r2SCAN+rVV10 gives the ligand transfer F* + TiCl4 → Cl* + TiFCl3, which hands Cl to a top Zr atom (originally bonded to 6 F) on β-ZrF4(100) (1.54 nm² cell) (remark: the saddle may be that of another motion) a r(Cl-Zr) at the TS, bond formed of 2.35 Å, a r(Ti-F) at the TS, bond formed of 1.90 Å, an interatomic Ti-Cl distance in the activated complex (bond cleaved by the reaction) of 3.76 Å, an interatomic F-Zr distance in the activated complex (bond cleaved by the reaction) of 2.23 Å and a lower limit of the imaginary vibrational frequency at the transition state of 66 1/cm.
r2SCAN+rVV10 predicts that the ligand transfer F* + AlCl(CH3)2 → Cl* + AlF(CH3)2, which hands Cl to a top Zr atom (originally bonded to 5 F and 3 O) on fluorine-terminated m-ZrO$_2$(-111) with a F surface density of 18.0 nm⁻² (1.33 nm^2 surface supercell) (remark: the starting site has a lower form; the surface is metastable, as it has a lower form) has a r(Cl-Zr) at the TS, bond formed of 2.76 Å, a r(Al-F) at the TS, bond formed of 1.75 Å, an interatomic Al-Cl distance in the activated complex (bond cleaved by the reaction) of 3.23 Å, an interatomic F-Zr distance in the activated complex (bond cleaved by the reaction) of 2.13 Å and a lower limit of the imaginary vibrational frequency at the transition state of 60 1/cm.